crystal  theory  remark  bond dissociation enthalpy at 298 K [kJ/mol]
gas-phase reaction Ta(GeH3)Cl4 → TaCl4 + GeH3  CCSD(T)//PBE0-D3(BJ)  not checked against measurements  179.3